DFT results

| Compound | Symmetry | System | Method | Result |
|---|---|---|---|---|
| orthorhombic CsTiBr4 | #63 | - | r²SCAN+U+rVV10 | magnetic moment 0.0 μB/atom |
| monoclinic W2O3I4 | #12 | - | HSE06+D3 | calculated band gap 0.3 eV |
| orthorhombic EuBrCl | #62 | - | PBE | density 5.39 g/cm³; energy above competing phases 2 meV/atom; cohesive energy 3.82 eV/atom |
| tetragonal Sr3Cu2O7 | #139 | - | r²SCAN | shear modulus 68 GPa; Young's modulus 174 GPa |
| triclinic Cu2CdSe6 | #1 | without spin polarization | r²SCAN | volume 21 Å³/atom |
| rhombohedral CsLuS2 | #166 | - | DD-r²SCANH with spin-orbit coupling | excess of the least direct gap over the band gap by DD-r2SCANH 0.79 eV |
| rhombohedral Rb2LiAlF6 | #166 | without spin polarization | PBE | volume 14 Å³/atom |
| tetragonal VNiPt2 | #139 | - | r²SCAN | formation energy -0.5 eV/atom |